HfTiVN3 (P3m1) was studied in RPBE, where its cell volume per atom equals 10.3 Å^3/atom.
Within DFT-PBEsol, Hg2Pb2S3Se (P3m1, #156) (remark: doubtful: the gap is so narrow that the bands may be inverted) is found to have a mh* (harmonic average over directions) of 0.186 m_0.
MoZrCS (P3m1, #156) (P3m1 ordering, 50% unlike pairs) was studied in DFT-r2SCAN (remark: doubtful: it includes the strain energy of another functional's geometry), where its ΔE relative to the P-6m2 ordered structure (100% unlike pairs) equals 12.17 meV per atom.
In3Co2Er (Cmcm, #63) was studied in DFT-PBE, where its cell volume per atom equals 19.2 Å^3/atom.